At the r²SCAN level, an O atom (bonded to 2 In and 1 Ga; 3.18 Å from the defect) at interstitial H (charge +1; as a hydroxyl; nearest metals Ga at 2.4 Å, Ga at 2.5 Å, In at 2.7 Å, Ga at 2.8 Å and In at 3.5 Å) in low-density a-InGaZnO$_{4}$ (ρ = 5.53 g/cm³) (remark: such values missed their lab check; a learned potential made the glass) shows a ¹⁷O quadrupole coupling C_Q (eQV_zz/h) of 4.36 MHz and an asymmetry η$_{Q}$ of the quadrupole coupling tensor of 0.52.